{"formula": "amorphous InGaZnO4 (cooled at 3 K/ps)", "case": "O atom (bonded to 1 In and 2 Zn at 1.87 to 2.07 Å), defect-free, quenched sample 1", "xc": "r2SCAN with semicore states", "remark": "such values missed their lab check; a learned potential made the glass", "quadrupole coupling C_Q of ¹⁷O [MHz]": 3.48}
{"formula": "ordered Ge0.25Si0.75", "sg": "P-4m2", "case": "silver atom occupying a silicon lattice site (Ag(Si)), an ordered alloy, on the 2g site with 2 Si + 2 Ge neighbours at a mean 2.38 Å, with the pure elements as reservoirs", "xc": "r2SCAN with HSE06 band edges", "remark": "not checked against measurements", "formation energy with Fermi level in mid gap [eV]": 2.65, "most stable charge with Fermi level in mid gap [e]": 0.00}
{"formula": "Ta(NtBu)(NEt2)3 adsorbed on bare MgO(100)", "case": "coverage 0.57 per nm², intact", "xc": "HSE06-D3//r2SCAN+rVV10", "remark": "not checked against measurements", "adsorption energy (negative if bound) [eV]": -1.72}
{"formula": "Σ11 (113)[1-10] symmetric tilt grain boundary in diamond-cubic C", "xc": "RPA", "remark": "not checked against measurements; a coarse k-mesh", "grain boundary energy [J/m²]": 2.530}
{"formula": "free-standing ZrO2 slab (parent phase: polar orthorhombic Pca21, orientation: (101), cation layers: 8)", "case": "polar axis c, with 2 × (OH⁻ added on the positive face and H⁺ added on the negative face) per 37 Å² cell", "xc": "r2SCAN+rVV10", "remark": "not checked against measurements; includes the effect of the field from its faces' net charge; it may have no barrier to the lower form; only metastable", "excess energy per surface area (mean of both faces, relative to the crystal and free H2O at 0 K) [J/m²]": 1.138, "energy relative to the bulk monoclinic (P21/c) phase and free H2O at 0 K [meV per cation]": 364.0, "energy change from the bare film (per pair of charges put on the faces, taking up H2O, negative if favorable) [eV]": -2.326, "energy above the lowest structure found for this film [meV per cation]": 16}
{"formula": "2-atom Ta cluster on hydroxylated α-Al2O3(0001), with 15.3 bridging OH per nm²", "case": "lowest form found, unreacted with the surface", "xc": "PBEsol", "remark": "the same calculation in r2SCAN+rVV10 missed its lab check; rests on an intact structure that is metastable against reacting with the surface; a cluster reacted with the surface in this method", "binding energy per atom against isolated adatoms (positive if bound) [eV]": 2.14, "energy to detach one atom as an isolated adatom [eV]": 4.28, "energy per atom relative to the bulk metal [eV]": 5.16, "binding energy per atom against free atoms (positive if bound) [eV]": 3.78}
{"formula": "AlN(10-10) passivated with one NH2 group on every outermost Al and one H atom on every outermost N", "case": "band of the antisymmetric N-H stretch of NH2 bonded to Al and Hf (one mode per cell) at the reacting site after the step N-H* + HfCl4 → N-HfCl3* + HCl, 0.9 nm² cell", "xc": "rev-vdW-DF2", "remark": "not checked against measurements; the product may have lower forms", "infrared intensity (per cell, field normal to the surface) [km/mol]": 0.0}
{"formula": "aqueous hydrolysis of the silicon model compound Si(SiH3)2(OH)-SiH3 at the Si-Si bond", "case": "2 further explicit waters, in pure water, direct path with no adduct", "xc": "B3LYP-D4/C-PCM", "remark": "this method missed its lab check", "Gibbs energy rise at 25 °C (between the two points that set ωB97M-V's barrier) [kJ/mol]": 127.2}
{"formula": "aqueous conversion of [Hf(HO2)(O2)(OH)3(H2O)]²⁻ (distorted pentagonal bipyramidal, singlet, ligand bound by 3 O, protonated at O) to [Hf(HO2)(O2)(OH)3]²⁻ (trigonal prismatic, singlet, ligand bound by 3 O, protonated at O)", "case": "balanced by liquid water; ligand, in any protonation state: peroxide", "xc": "r2SCAN-D4/SMD//B3LYP-D4 with no outer waters", "remark": "not checked against measurements", "standard Gibbs energy change at 25 °C [kJ/mol]": -2.0}
{"formula": "gas-phase reaction ZnClI → ZnI + Cl", "xc": "a collision-limit estimate on CCSD(T)//PBE0-D3(BJ)", "remark": "not checked against measurements", "log10 of an upper bound on the high-pressure rate constant in s⁻¹ (200 °C)": -30.1, "log10 of an upper bound on the high-pressure rate constant in s⁻¹ (300 °C)": -21.9, "log10 of an upper bound on the high-pressure rate constant in s⁻¹ (400 °C)": -16.1}
{"formula": "gas-phase reaction of Nb(N(CH3)2)5 with SiH4 to form Nb(N(CH3)2)4(SiH3) and HN(CH3)2", "xc": "ωB97X-D3(BJ)", "activation entropy at 298 K and 1 bar (from separated reactants, singlet path) [J/(mol K)]": -152.1, "zero-point contribution to the activation enthalpy (from separated reactants, singlet path) [kJ/mol]": 4.7}
{"formula": "gas-phase dissociative electron attachment e⁻ + Ge(OEt) → Ge + OEt⁻", "xc": "B2GP-PLYP-D3(BJ)//ωB97X-D3(BJ)", "remark": "not checked against measurements; an atom's spin-orbit lowering may be too small", "thermochemical threshold energy at 0 K [eV]": 2.14}
{"formula": "aqueous cleavage of the Ge-Ge bond of Ge(GeH3)(OH)2-GeH3 (a cluster model of germanium) by HF with acetic acid", "case": "3 further explicit waters, etchant at 1 mol/L, its parts already together, associative path", "xc": "LC-ωPBE-D3(BJ)/SMD//B3LYP-D4", "remark": "this method missed its lab check", "Gibbs energy of the product complex relative to the separated reactants (25 °C) [kJ/mol]": -10.1}
{"formula": "diamond cubic silicon", "sg": "Fd-3m", "case": "defect pair of interstitial hydrogen and substitutional gold (H(i)–Au(Si)), net spin 2 μB at charge 0 and 1 μB at charge -1", "xc": "DD-r2SCAN", "remark": "the spin is unsure; one vibration describes it poorly; such values missed their lab check", "Huang Rhys factor (charge 0, from the geometry of charge -1)": 7.7, "effective phonon energy (charge 0, along the 0/-1 configuration coordinate) [meV]": 23, "Huang Rhys factor (charge -1, from the geometry of charge 0)": 10, "effective phonon energy (charge -1, along the 0/-1 configuration coordinate) [meV]": 16, "emission width at 0 K (electron capture at charge 0) [eV]": 0.06, "emission width at 0 K (hole capture at charge -1) [eV]": 0.06}
{"formula": "amorphous 1:3:6 indium-gallium-zinc oxide", "case": "O atom (neighbours Ga at 1.86 Å (which has 4 O), Zn at 1.92 Å (3 O), Zn at 2.13 Å (4 O), In at 2.29 Å (6 O); 2.5 Å from the defect) at an O vacancy (charge +2; the missing O was bonded to 1 Ga and 3 Zn; nearest metals Zn at 2.2 Å, Ga at 2.5 Å, Zn at 2.6 Å, Zn at 2.7 Å and Zn at 3.4 Å), 1 eV broadening, energy scale calibrated to ZnO's measured peak", "xc": "r2SCAN with a full core hole", "remark": "not checked against measurements; a learned potential made the glass", "peak cross-section of the O K-edge absorption (1st of 3 peaks) [Mb]": 1.37, "peak cross-section of the O K-edge absorption (2nd of 3 peaks) [Mb]": 0.68, "peak cross-section of the O K-edge absorption (3rd of 3 peaks) [Mb]": 0.49}
{"formula": "amorphous Ni50Zr50", "case": "without spin", "xc": "r2SCAN", "remark": "a learned potential made the glass", "mean Bader charge of Ni [e]": -1.28, "mean Bader charge of Zr [e]": 1.28}